Computed values

At the r2SCAN+rVV10 level, monoclinic TaHf2Te6 (space group C2/m, #12) shows a reflectance at a wavelength of 450 nm of 27 %, a reflectance at a wavelength of 550 nm of 24 %, a reflectance at a wavelength of 633 nm of 40 % and a reflectance at a wavelength of 650 nm of 43 %.
According to r2SCAN, orthorhombic ZnCuBa2 (space group Amm2, #38) has a reflectance at a wavelength of 450 nm of 47 %, a reflectance at a wavelength of 550 nm of 60 %, a reflectance at a wavelength of 633 nm of 67 % and a reflectance at a wavelength of 650 nm of 68 %.
According to r2SCAN, orthorhombic Au2RhLa5 (space group Pbam, #55) has a reflectance at a wavelength of 450 nm of 50 %, a reflectance at a wavelength of 550 nm of 58 %, a reflectance at a wavelength of 633 nm of 61 % and a reflectance at a wavelength of 650 nm of 62 %.
According to r2SCAN, orthorhombic Ga2InCa2 (space group Cmmm, #65) has a reflectance at a wavelength of 450 nm of 51 %, a reflectance at a wavelength of 550 nm of 64 %, a reflectance at a wavelength of 633 nm of 62 % and a reflectance at a wavelength of 650 nm of 62 %.
According to r2SCAN, Sr2NiPd3Ge4 (space group P-4m2) has a reflectance at a wavelength of 450 nm of 47 %, a reflectance at a wavelength of 550 nm of 60 %, a reflectance at a wavelength of 633 nm of 66 % and a reflectance at a wavelength of 650 nm of 67 %.
According to r2SCAN, orthorhombic RuY3 (space group Pnma, #62) has a reflectance at a wavelength of 450 nm of 54 %, a reflectance at a wavelength of 550 nm of 53 %, a reflectance at a wavelength of 633 nm of 52 % and a reflectance at a wavelength of 650 nm of 52 %.
At the r2SCAN level, tetragonal IrRhFeV (space group I-4m2, #119) shows a reflectance at a wavelength of 450 nm of 67 %, a reflectance at a wavelength of 550 nm of 65 %, a reflectance at a wavelength of 633 nm of 63 % and a reflectance at a wavelength of 650 nm of 63 %.
At the r2SCAN level, rhombohedral AlGa2AgSc4 (space group R-3m, #166) shows a reflectance at a wavelength of 450 nm of 50 %, a reflectance at a wavelength of 550 nm of 53 %, a reflectance at a wavelength of 633 nm of 55 % and a reflectance at a wavelength of 650 nm of 55 %.
According to r2SCAN, SmRh3B (space group Pm-3m) has a reflectance at a wavelength of 450 nm of 61 %, a reflectance at a wavelength of 550 nm of 52 %, a reflectance at a wavelength of 633 nm of 54 % and a reflectance at a wavelength of 650 nm of 54 %.
According to r2SCAN, tetragonal PdRhCa2 (space group P4/mmm, #123) has a reflectance at a wavelength of 450 nm of 50 %, a reflectance at a wavelength of 550 nm of 63 %, a reflectance at a wavelength of 633 nm of 67 % and a reflectance at a wavelength of 650 nm of 67 %.
At the r2SCAN level, orthorhombic Zn3Hf2Sc3 (space group Immm, #71) shows a reflectance at a wavelength of 450 nm of 50 %, a reflectance at a wavelength of 550 nm of 51 %, a reflectance at a wavelength of 633 nm of 51 % and a reflectance at a wavelength of 650 nm of 51 %.
At the r2SCAN level, cubic RuNb2Ta (space group F-43m, #216) shows a reflectance at a wavelength of 450 nm of 62 %, a reflectance at a wavelength of 550 nm of 61 %, a reflectance at a wavelength of 633 nm of 65 % and a reflectance at a wavelength of 650 nm of 66 %.
According to r2SCAN, hexagonal Ir3TmB2 (space group P6/mmm, #191) has a reflectance at a wavelength of 450 nm of 47 %, a reflectance at a wavelength of 550 nm of 57 %, a reflectance at a wavelength of 633 nm of 53 % and a reflectance at a wavelength of 650 nm of 52 %.
At the r2SCAN+rVV10 level, tetragonal InAc2CaN (space group P4/mmm, #123) shows a reflectance at a wavelength of 450 nm of 44 %, a reflectance at a wavelength of 550 nm of 45 %, a reflectance at a wavelength of 633 nm of 46 % and a reflectance at a wavelength of 650 nm of 46 %.
At the r2SCAN level, orthorhombic In4Pd2SrBa (space group Amm2, #38) shows a reflectance at a wavelength of 450 nm of 53 %, a reflectance at a wavelength of 550 nm of 53 %, a reflectance at a wavelength of 633 nm of 51 % and a reflectance at a wavelength of 650 nm of 51 %.
According to r2SCAN, tetragonal Ga12AgY3 (space group P4/mmm, #123) has a reflectance at a wavelength of 450 nm of 71 %, a reflectance at a wavelength of 550 nm of 73 %, a reflectance at a wavelength of 633 nm of 72 % and a reflectance at a wavelength of 650 nm of 72 %.
At the r2SCAN level, tetragonal RhMn2Cr (space group P4/mmm, #123) shows a reflectance at a wavelength of 450 nm of 48 %, a reflectance at a wavelength of 550 nm of 48 %, a reflectance at a wavelength of 633 nm of 48 % and a reflectance at a wavelength of 650 nm of 49 %.
According to r2SCAN, Y3RuIn5 (space group P-62m) has a reflectance at a wavelength of 450 nm of 47 %, a reflectance at a wavelength of 550 nm of 49 %, a reflectance at a wavelength of 633 nm of 49 % and a reflectance at a wavelength of 650 nm of 49 %.
At the r2SCAN+rVV10 level, BaBiSb (space group Cmcm) shows a reflectance at a wavelength of 450 nm of 39 %, a reflectance at a wavelength of 550 nm of 39 %, a reflectance at a wavelength of 633 nm of 49 % and a reflectance at a wavelength of 650 nm of 50 %.
According to r2SCAN, Ca6Mg2N (space group Fm-3m) has a reflectance at a wavelength of 450 nm of 48 %, a reflectance at a wavelength of 550 nm of 53 %, a reflectance at a wavelength of 633 nm of 59 % and a reflectance at a wavelength of 650 nm of 61 %.
According to r2SCAN, trigonal Zr3ScC2Te2 (space group P3m1, #156) has a reflectance at a wavelength of 450 nm of 36 %, a reflectance at a wavelength of 550 nm of 37 %, a reflectance at a wavelength of 633 nm of 42 % and a reflectance at a wavelength of 650 nm of 43 %.
At the r2SCAN level, orthorhombic CdPdCa (space group Pnma, #62) shows a reflectance at a wavelength of 450 nm of 52 %, a reflectance at a wavelength of 550 nm of 64 %, a reflectance at a wavelength of 633 nm of 67 % and a reflectance at a wavelength of 650 nm of 67 %.
At the r2SCAN level, tetragonal SnIr2LaP (space group P4/nmm, #129) shows a reflectance at a wavelength of 450 nm of 43 %, a reflectance at a wavelength of 550 nm of 41 %, a reflectance at a wavelength of 633 nm of 43 % and a reflectance at a wavelength of 650 nm of 43 %.
At the r2SCAN level, orthorhombic CuAg5Se4 (space group Immm, #71) shows a reflectance at a wavelength of 450 nm of 31 %, a reflectance at a wavelength of 550 nm of 27 %, a reflectance at a wavelength of 633 nm of 22 % and a reflectance at a wavelength of 650 nm of 21 %.
According to r2SCAN, hexagonal HfMgB4 (space group P6/mmm, #191) has a reflectance at a wavelength of 450 nm of 35 %, a reflectance at a wavelength of 550 nm of 33 %, a reflectance at a wavelength of 633 nm of 39 % and a reflectance at a wavelength of 650 nm of 41 %.
According to r2SCAN, monoclinic MoHfAs4 (space group Cm, #8) has a reflectance at a wavelength of 450 nm of 49 %, a reflectance at a wavelength of 550 nm of 50 %, a reflectance at a wavelength of 633 nm of 51 % and a reflectance at a wavelength of 650 nm of 51 %.
At the r2SCAN level, Hf4N3 (space group C2/m) shows a reflectance at a wavelength of 450 nm of 40 %, a reflectance at a wavelength of 550 nm of 47 %, a reflectance at a wavelength of 633 nm of 49 % and a reflectance at a wavelength of 650 nm of 49 %.
At the r2SCAN level, orthorhombic Ni2B (space group Fddd, #70) shows a reflectance at a wavelength of 450 nm of 52 %, a reflectance at a wavelength of 550 nm of 58 %, a reflectance at a wavelength of 633 nm of 57 % and a reflectance at a wavelength of 650 nm of 57 %.
At the r2SCAN level, Ba6Pd2Ag (space group P-31m) shows a reflectance at a wavelength of 450 nm of 32 %, a reflectance at a wavelength of 550 nm of 47 %, a reflectance at a wavelength of 633 nm of 60 % and a reflectance at a wavelength of 650 nm of 60 %.
According to r2SCAN, trigonal Al2Zn7 (space group P-31m, #162) has a reflectance at a wavelength of 450 nm of 78 %, a reflectance at a wavelength of 550 nm of 79 %, a reflectance at a wavelength of 633 nm of 91 % and a reflectance at a wavelength of 650 nm of 92 %.
At the r2SCAN level, Y2Cu4InGe3 (space group P-4m2) shows a reflectance at a wavelength of 450 nm of 50 %, a reflectance at a wavelength of 550 nm of 53 %, a reflectance at a wavelength of 633 nm of 50 % and a reflectance at a wavelength of 650 nm of 50 %.
At the r2SCAN level, CoRh4ZnGa2 (space group P4/mmm) shows a reflectance at a wavelength of 450 nm of 54 %, a reflectance at a wavelength of 550 nm of 55 %, a reflectance at a wavelength of 633 nm of 57 % and a reflectance at a wavelength of 650 nm of 56 %.